Simulation summary

At the r²SCAN level, cubic In5S8 (F-43m) shows a saturation magnetization of 0.038 T and a spin polarization ratio at the Fermi level of -96 %.

At the r2SCAN+U level, monoclinic Sr2ScUO6 (P2_1/c) shows an avg. Bader vol. (Sr) of 16.6 Å^3, an avg. Bader vol. (Sc) of 8.4 Å^3, an avg. Bader vol. (U) of 14.9 Å^3 and an avg. Bader vol. (O) of 14.5 Å^3.

At the r2SCAN+U level, rhombohedral BiCrO3 (R3c) shows an average spin moment per Cr atom including induced moments of 3 μ_B.

According to r²SCAN, cubic Mn4GaSe8 (F-43m) has a saturation magnetization of 0.61 T and a spin polarization ratio at the Fermi level of 94 %.

At the r2SCAN+rVV10 level, tetragonal Tl4PbSe3 (I4/mcm) shows a K0 of 39 GPa.

At the r²SCAN level, tetragonal CrMnIr2 (P4/mmm) shows a minimum Cr–Ir interatomic distance of 2.66 Å and a minimum Mn–Ir interatomic distance of 2.66 Å.

At the r²SCAN level, Ag2PdP2O7 (C2/c) shows a zz component of the Ag electric-field-gradient tensor in its principal axis system of 7.80 ×10²¹ V/m², an Ag quadrupolar asymmetry parameter ηQ of 0.80, a zz component of the P electric-field-gradient tensor in its principal axis system of 5.24 ×10²¹ V/m² and a P quadrupolar asymmetry parameter ηQ of 0.47.

At the r2SCAN+rVV10 level, monoclinic K3TmY2S6 (C2/m) shows a zz component of the Y electric-field-gradient tensor in its principal axis system of 2.05 ×10²¹ V/m² and an Y quadrupolar asymmetry parameter ηQ of 0.00.

According to HSE06, trigonal AgAsSeO6 (P312) has a computed bandgap energy of 2.03 eV.

At the r²SCAN level, orthorhombic Mo12PtGe3 (Pmmm) shows a reflectance at 450 nm of 61 %, a reflectance at 550 nm of 62 %, a reflectance at 633 nm of 64 % and a reflectance at 650 nm of 64 %.

At the r²SCAN level, tetragonal BaCoZn2Ga (P4/mmm) shows a magnetic moment of 0.00 μB/atom.

According to r²SCAN, Sr2Au4SnGe3 (P-4m2) has a wavelength of the reflectance dip of 570 nm and a R at the reflectance dip of 44 %.